crystal	space group	system	theory	remark	result
gamma-Ca2SiO4	Pnma	+1.2% biaxial strain in the (010) plane	rigid-ion Morse (force field)	-	E_strained − E_unstrained 1.897 meV per atom; direction-averaged in-plane stress σip (positive for tension) 1.807 GPa
ordered InSe0.75S0.25	No. 156	+1% uniaxial strain along [1-100], other dimensions held	MACE-MPA-0+D3(BJ) (machine-learned potential)	-	E_strained − E_unstrained 0.637 meV per atom; longitudinal stress in uniaxial tension (+) or compression (−) 0.687 GPa
ordered Mg0.8Zn0.2O	No. 166	+1.5% biaxial strain in the (10-10) plane	SevenNet-l3i5+D3(BJ) (machine-learned potential)	-	E_strained − E_unstrained 4.117 meV per atom; direction-averaged in-plane stress σip (positive for tension) 4.546 GPa
Co2 Ni1 Si3 Ti3	No. 38	+1.5% biaxial strain in the (001) plane	SevenNet-l3i5 (machine-learned potential)	-	E_strained − E_unstrained 4.648 meV per atom; direction-averaged in-plane stress σip (positive for tension) 3.757 GPa
Ge5 Si1	No. 44	-2% uniaxial strain along [100]	Tersoff (force field)	-	E_strained − E_unstrained 4.002 meV per atom; longitudinal stress in uniaxial tension (+) or compression (−) -2.866 GPa
graphite (C)	No. 194	-1% biaxial strain in the (0001) plane	DFT (LDA)	-	E_strained − E_unstrained 7.611 meV per atom; direction-averaged in-plane stress σip (positive for tension) -13.84 GPa
TiSiO4	Cmmm	-2.25% uniaxial strain along [100], other dimensions held	RPBE	-	E_strained − E_unstrained 7.578 meV per atom; longitudinal stress in uniaxial tension (+) or compression (−) -11.35 GPa
C2 La3 Sc3 Tl2	No. 115	+3% biaxial strain in the (001) plane	DFT-PBEsol	-	E_strained − E_unstrained 16.20 meV per atom; direction-averaged in-plane stress σip (positive for tension) 3.680 GPa
ordered PbS0.5Se0.5	No. 123	-1% uniaxial strain along [001]	LAK	-	E_strained − E_unstrained 1.084 meV per atom; longitudinal stress in uniaxial tension (+) or compression (−) -1.165 GPa
ScIn2AlN4	P4mm	+2.4% uniaxial strain along [110]	PET-OMAD-S (machine-learned potential)	-	E_strained − E_unstrained 4.563 meV per atom; longitudinal stress in uniaxial tension (+) or compression (−) 5.133 GPa
InGa3N4	P3m1	-2% uniaxial strain along [0001]	PET-OMat-S (machine-learned potential)	-	E_strained − E_unstrained 4.516 meV per atom; longitudinal stress in uniaxial tension (+) or compression (−) -5.628 GPa
Br2 Mn1	No. 12	+4.5% shear strain between [010] and [001]	DFT-PBE	doubtful: it includes the strain energy of another functional's geometry	E_strained − E_unstrained 1.108 meV per atom
Bi2 O6 W1	No. 64	+1% uniaxial strain along [001]	DFT-PBEsol	-	E_strained − E_unstrained 0.806 meV per atom; longitudinal stress in uniaxial tension (+) or compression (−) 2.041 GPa
ordered ZnS0.5Te0.5	No. 115	-2% biaxial strain in the (001) plane	PET-OMAD-S (machine-learned potential)	-	E_strained − E_unstrained 5.049 meV per atom; direction-averaged in-plane stress σip (positive for tension) -1.688 GPa
O7 Sc1 Si2 Y1	No. 5	+1% uniaxial strain along [100]	PBE+D3(BJ)-ATM	-	E_strained − E_unstrained 0.833 meV per atom; longitudinal stress in uniaxial tension (+) or compression (−) 2.219 GPa
ordered Cd0.8Zn0.2O	No. 166	+1.6% biaxial strain in the (0001) plane, other dimensions held	PET-OMAD-S (machine-learned potential)	-	E_strained − E_unstrained 6.016 meV per atom; direction-averaged in-plane stress σip (positive for tension) 4.737 GPa
rutile MgF2	P42/mnm	-4.5% uniaxial strain along [100]	SevenNet-0 (machine-learned potential)	-	E_strained − E_unstrained 5.782 meV per atom; longitudinal stress in uniaxial tension (+) or compression (−) -3.510 GPa
rutile VO2	P42/mnm	+2.25% shear strain between [001] and [110]	CHGNet 0.3.0 (machine-learned potential)	doubtful: it relaxed to a cell whose proportions differ from the given one's by over 8%	E_strained − E_unstrained 0.885 meV per atom; tangential stress 1.178 GPa
Ba2 O6 Sn1 Ti1	No. 225	+2% uniaxial strain along [001]	rigid-ion Morse (force field)	-	E_strained − E_unstrained 2.523 meV per atom; longitudinal stress in uniaxial tension (+) or compression (−) 2.950 GPa
ordered ZnSe0.2Te0.8	No. 44	+2.25% biaxial strain in the (001) plane	DFT-PBEsol	-	E_strained − E_unstrained 5.065 meV per atom; direction-averaged in-plane stress σip (positive for tension) 1.442 GPa
Al5 As6 Ga1	No. 25	+1.5% biaxial strain in the (001) plane	GFN1-xTB (tight binding)	-	E_strained − E_unstrained 2.285 meV per atom; direction-averaged in-plane stress σip (positive for tension) 1.089 GPa
S3 Sb2	No. 166	-1.5% biaxial strain in the (0001) plane	r2SCAN+D3(BJ)	doubtful: it includes the strain energy of another functional's geometry	E_strained − E_unstrained 3.441 meV per atom
I6 K1 Pt1 Rb1	No. 216	+1.5% uniaxial strain along [111]	DFT-PBEsol	-	E_strained − E_unstrained 0.482 meV per atom; longitudinal stress in uniaxial tension (+) or compression (−) 0.276 GPa
GeSi4C5	I-4m2	+2.4% uniaxial strain along [110]	DFT-PBEsol	-	E_strained − E_unstrained 6.013 meV per atom; longitudinal stress in uniaxial tension (+) or compression (−) 7.699 GPa
Ni1 Pt1 Si2	No. 26	-0.75% biaxial strain in the (001) plane	PET-OMat-S (machine-learned potential)	-	E_strained − E_unstrained 1.125 meV per atom; direction-averaged in-plane stress σip (positive for tension) -1.774 GPa
Ag1 Al1	No. 166	+1.6% uniaxial strain along [0001]	SevenNet-0 (machine-learned potential)	-	E_strained − E_unstrained 1.293 meV per atom; longitudinal stress in uniaxial tension (+) or compression (−) 1.482 GPa
O2 Si1	No. 56	-0.8% biaxial strain in the (100) plane	MACE-MPA-0 (machine-learned potential)	-	E_strained − E_unstrained 1.111 meV per atom; direction-averaged in-plane stress σip (positive for tension) -1.599 GPa
C2 Si1 Ta1	No. 156	+1% biaxial strain in the (0001) plane	DFT-PBE	-	E_strained − E_unstrained 2.633 meV per atom; direction-averaged in-plane stress σip (positive for tension) 3.884 GPa
Al1 In2 N3	No. 164	+2.4% uniaxial strain along [11-20]	MACE-MPA-0 (machine-learned potential)	-	E_strained − E_unstrained 4.660 meV per atom; longitudinal stress in uniaxial tension (+) or compression (−) 5.302 GPa
tetragonal rutile SnO2	-	+2% biaxial strain in the (001) plane, other dimensions held	DFT-PBE	doubtful	E_strained − E_unstrained 9.599 meV per atom
MgScGaO4	R3m	+4.5% uniaxial strain along [0001], other dimensions held	PET-OMat-S (machine-learned potential)	-	E_strained − E_unstrained 15.36 meV per atom; longitudinal stress in uniaxial tension (+) or compression (−) 9.033 GPa
Mn3Co3AsP2	P-62m	+6.75% shear strain between [1-100] and [11-20]	PET-OMat-S (machine-learned potential)	-	E_strained − E_unstrained 13.88 meV per atom; tangential stress 5.523 GPa